DFT results

A C_O center in baddeleyite-type HfO2 (O site with 3 Hf ligands, mean bond length 2.08 Å, net spin moment 0 μB when the charge is +6 and 1 μB when it is +5) was studied in HSE06 hybrid DFT (remark: it has rearranged away from the named sites; one charge is never the lowest (negative U); an unsure charge correction), where its transition level above valence band (+6/+5) equals 2.77 eV and its transition level below conduction band (+6/+5) equals 2.95 eV.

Within HSE06 hybrid DFT, Tc on Ga's site in monoclinic Ga2O3 (on the Ga site with 6 O neighbours at a mean 2.00 Å, net spin 3 μB at charge +1 and 2 μB at charge 0) is found to have a transition level above valence band (+1/0) of 3.55 eV and a transition level below conduction band (+1/0) of 0.66 eV.

a single Cu impurity atom in low-density glassy SiO2 (averaged over the lowest-energy site in each cell) was studied in PBEsol on r2SCAN geometries (remark: not checked against measurements; the glass is a bond-switching model), where its transition level above valence band (+1/-1) equals 3.91 eV.

Within HSE06 hybrid DFT, C on S's site in wurtzite CdS (P63mc) (remark: a charge may not be stable) is found to have a transition level above valence band (-1/-2) of 2.01 eV and a transition level below conduction band (-1/-2) of 0.21 eV.

Within HSE06 hybrid DFT, a V_C center in 3C-SiC (lowest-energy configuration for each charge state) (remark: not checked against measurements) is found to have a transition level above valence band (+2/+1) of 1.73 eV, a pressure coefficient of the transition level's height above the valence band (+2/+1) of -5 meV/GPa and a pressure coefficient of the transition level's depth below the conduction band (+2/+1) of 3 meV/GPa.

a-SiOₓ with x = 1.75 and one extra Zn atom (averaged over the lowest-energy site in each cell) was studied in r2SCAN+rVV10 on r2SCAN geometries (remark: not checked against measurements; the glass is a bond-switching model), where its transition level above valence band (+2/0) equals 1.04 eV.

Within HSE06 + a hydrogenic model with r2SCAN's band mass, a P_i center in rutile TiO2 (remark: a lower state may be missing; an unsure finite-size correction; the host's gap is unsure; this method missed its lab check) is found to have a transition level above valence band (+5/+4) of 3.38 eV and a transition level below conduction band (+5/+4) of 0.03 eV.

Within dielectric-dependent range-separated hybrid r2SCAN, S-site N in free-standing 1T-ZrS2 single layer (remark: a shallow level, mostly set by the cell's size; depends on the cell's size; one charge is never the lowest in HSE06 (negative U); such values missed their lab check) is found to have a transition level above valence band (0/-1) of 0.61 eV, a transition level below conduction band (0/-1) of 2.25 eV and a transition level relative to the vacuum level (0/-1) of -6.90 eV.

Within r2SCAN meta-GGA, the (N_O + V_O) complex in monoclinic InGaZnO4 (P2/m) (ordered-cation model, one O site coordinated by 2 Ga and 2 Zn at 2.03 Å on average, another O site by 3 In and 1 Zn at 2.12 Å on average, total magnetization 0 μB (q = +3) and 1 μB (q = +2)) (remark: one charge is never the lowest (negative U); the pair isn't bound at some charges; an unsure charge correction; one charge would lose its carrier to a band; this method missed its lab check) is found to have a transition level above valence band (+3/+2) of -0.47 eV and a transition level below conduction band (+3/+2) of 2.26 eV.

Within HISS, a Mo_C center in diamond (C) (net magnetization 0 μB (q = +2), 1 μB (q = +1)) (remark: this method missed its lab check) is found to have a transition level above valence band (+2/+1) of 0.25 eV and a transition level below conduction band (+2/+1) of 5.77 eV.

Within DD-RSH-CAM, interstitial Ar in ZrO2 (Pca21) (remark: the carriers may be the host's own; a lower state may be missing; the guest may have taken a host atom's site; this method missed its lab check) is found to have a transition level above valence band (+2/0) of 2.43 eV and a transition level below conduction band (+2/0) of 4.03 eV.

a vacancy of W in free-standing monolayer WSe2 (2H) under 2% biaxial compression was studied in dielectric-dependent range-separated hybrid r2SCAN (remark: such values missed their lab check), where its transition level above valence band (-1/-2) equals 2.36 eV, its transition level below conduction band (-1/-2) equals 0.31 eV and its transition level relative to the vacuum level (-1/-2) equals -3.34 eV.

Within DD-r2SCAN, a P_Si center in hafnon (HfSiO4) (net magnetization 0 μB (q = -1), 1 μB (q = -2)) (remark: it has rearranged away from the named sites; one charge is never the lowest (negative U); the host itself traps this carrier about as well) is found to have a transition level above valence band (-1/-2) of 8.00 eV and a transition level below conduction band (-1/-2) of 0.58 eV.

free-standing GaSe monolayer with Sb at the Ga site was studied in r2SCAN+rVV10 (remark: such values missed their lab check), where its transition level above valence band (0/-1) equals 2.06 eV, its transition level below conduction band (0/-1) equals 0.53 eV, its transition level relative to the vacuum level (0/-1) equals -4.03 eV, its transition level above valence band (-1/-2) equals 2.83 eV, its transition level below conduction band (-1/-2) equals -0.24 eV and its transition level relative to the vacuum level (-1/-2) equals -3.25 eV.

Within r2SCAN+rVV10, a vacancy of Mo beside O on S's site in free-standing monolayer 2H-MoS2 (remark: such values missed their lab check) is found to have a transition level above valence band (+1/0) of -0.08 eV, a transition level below conduction band (+1/0) of 1.85 eV, a transition level relative to the vacuum level (+1/0) of -6.24 eV, a transition level above valence band (0/-1) of 0.96 eV, a transition level below conduction band (0/-1) of 0.80 eV and a transition level relative to the vacuum level (0/-1) of -5.20 eV.

Within r2SCAN+rVV10 with HSE06 band edges, Ti on In's site in zinc-blende InP (F-43m) (remark: less sure for a partly filled d or f shell; this method missed its lab check) is found to have a transition level above valence band (+1/0) of 0.88 eV and a transition level below conduction band (+1/0) of 0.54 eV. Measurements on InP (F-43m) find a defect level below the conduction band of 0.62 eV (for Ti, donor, Ti4+/Ti3+, temperature-dependent Hall effect) and a defect level below the conduction band of 0.5 eV (for Ti, donor, Ti4+/Ti3+, photoconductivity under hydrostatic pressure).